DFT results

At the DFT (LDA) level, the N_O defect (next to 4 Y) in trigonal lanthanum yttrium oxide (LaYO3) (space group P-3m1, trigonal) (substituted fraction x = 1/18) shows a substitutional energy of 5.93 eV.
At the EAM (force field) level, the (001) surface of CuAl4 (space group Immm) (7.0 Å film) shows a surface energy of 1.02 J/m².
At the DFT-PBE level, a (100)-oriented surface of monoclinic Au1 Cu1 Hf4 (space group C2/m, monoclinic) (t_film = 5.7 Å) shows an E_vac − EF of 3.84 eV.
At the MACE-MPA-0 (machine-learned potential) level, PdAs2 (space group Pa-3) shows a formation enthalpy of -0.32 eV per atom.